Computed values

compound  space group  theory  theoretical E_g [eV]  experiment
HfSiO4 (hafnium orthosilicate)  I41md  PBEsol  3.3  HfSiO4 (amorphous): band gap 6.0 eV